DFT-r2SCAN predicts that Ir-193 Mossbauer data on Al2Ir3La5 [I2_13] has an isomer shift against Ir metal (Ir) of 2.05 mm/s. DFT-r2SCAN predicts that Ir-193 Mossbauer data on IrO2F [Cc] has an isomer shift against Ir metal (Ir) of -0.38 mm/s. DFT-r2SCAN gives the 193Ir Mössbauer spectrum of VNi4Ir [C2/m] an isomer shift against Ir metal (Ir) of 1.37 mm/s. DFT-r2SCAN gives the 193Ir Mössbauer spectrum of RhIrPt2 [I-4m2] an isomer shift against Ir metal (Ir) of -0.28 mm/s. DFT-r2SCAN gives Ir-193 Mossbauer data on Ir2La3Si3 [Cmcm] an isomer shift against Ir metal (Ir) of 1.04 mm/s. DFT-r2SCAN gives Ir-193 Mossbauer data on Sn3Ir2Hf3 [P-62m] an isomer shift against Ir metal (Ir) of 0.76 mm/s. DFT-r2SCAN predicts that the 193Ir Mössbauer spectrum of Hf2VIr3 [R-3m] has an isomer shift against Ir metal (Ir) of 1.24 mm/s. DFT-r2SCAN predicts that Ir-193 Mossbauer data on Ir3Mn2La [P6/mmm] has an isomer shift against Ir metal (Ir) of 1.18 mm/s. DFT-r2SCAN gives Ir-193 Mossbauer data on IrHgRbF6 [P312] an isomer shift against Ir metal (Ir) of -2.74 mm/s. DFT-r2SCAN predicts that Ir-193 Mossbauer data on IrRuBiBa3O9 [Cc] has an isomer shift against Ir metal (Ir) of -0.84 mm/s. r2SCAN+rVV10 predicts that Ir-193 Mossbauer data on IrLa4TeS2 [P2/m] has an isomer shift against Ir metal (Ir) of 3.42 mm/s. DFT-r2SCAN gives Ir-193 Mossbauer data on Zn6IrZr2 [P-3m1] an isomer shift against Ir metal (Ir) of 0.11 mm/s. DFT-r2SCAN predicts that Ir-193 Mossbauer data on SnInIrCa [Cmc2_1] has an isomer shift against Ir metal (Ir) of 0.03 mm/s. DFT-r2SCAN gives Ir-193 Mossbauer data on PdIr2Y3 [Cmmm] an isomer shift against Ir metal (Ir) of 1.63 mm/s. DFT-r2SCAN predicts that Ir-193 Mossbauer data on Ir2Mg3Ca2 [C2/m] has an isomer shift against Ir metal (Ir) of 1.30 mm/s. DFT-r2SCAN gives Ir-193 Mossbauer data on Nb4IrS8 [P6_3/mmc] an isomer shift against Ir metal (Ir) of -1.33 mm/s. DFT-r2SCAN predicts that the 193Ir Mössbauer spectrum of Hf4IrSi [P4/mcc] has an isomer shift against Ir metal (Ir) of 2.25 mm/s. DFT-r2SCAN gives Ir-193 Mossbauer data on IrRh9Mn2 [P4/mmm] an isomer shift against Ir metal (Ir) of 0.76 mm/s. DFT-r2SCAN predicts that Ir-193 Mossbauer data on Al4IrY [Cmcm] has an isomer shift against Ir metal (Ir) of 1.22 mm/s. DFT-r2SCAN predicts that Ir-193 Mossbauer data on Ir2MgK3O9 [P6_3/mmc] has an isomer shift against Ir metal (Ir) of 1.15 mm/s. DFT-r2SCAN predicts that Ir-193 Mossbauer data on IrRhNi3 [P-1] has an isomer shift against Ir metal (Ir) of 0.82 mm/s. DFT-r2SCAN predicts that Ir-193 Mossbauer data on Ir2RhNb3 [P4/mmm] has an isomer shift against Ir metal (Ir) of 1.11 mm/s. DFT-r2SCAN predicts that Ir-193 Mossbauer data on IrBi2AgO8 [Cmmm] has an isomer shift against Ir metal (Ir) of 0.27 mm/s. DFT-r2SCAN predicts that Ir-193 Mossbauer data on IrCa3N3 [P6_3/m] has an isomer shift against Ir metal (Ir) of 1.79 mm/s. DFT-r2SCAN predicts that Ir-193 Mossbauer data on In3Ir2Mg3 [P-62m] has an isomer shift against Ir metal (Ir) of -0.12 mm/s. DFT-r2SCAN gives Ir-193 Mossbauer data on IrRh3Y2 [R-3m] an isomer shift against Ir metal (Ir) of 1.38 mm/s. DFT-r2SCAN predicts that the 193Ir Mössbauer spectrum of MgIr4Al3 [P4/mmm] has an isomer shift against Ir metal (Ir) of -0.43 mm/s. DFT-r2SCAN gives Ir-193 Mossbauer data on CuIrTi6 [I4/mmm] an isomer shift against Ir metal (Ir) of 2.47 mm/s. DFT-r2SCAN predicts that the 193Ir Mössbauer spectrum of CoNi2RhIr [P21/m] has an isomer shift against Ir metal (Ir) of 0.68 mm/s. DFT-r2SCAN predicts that Ir-193 Mossbauer data on Zn2PtIr [P4/mmm] has an isomer shift against Ir metal (Ir) of -1.28 mm/s. DFT-r2SCAN gives the 193Ir Mössbauer spectrum of YIrPtSi2 [P4/nmm] an isomer shift against Ir metal (Ir) of -0.09 mm/s. DFT-r2SCAN predicts that Ir-193 Mossbauer data on IrCo2Hf [P4/mmm] has an isomer shift against Ir metal (Ir) of 1.37 mm/s.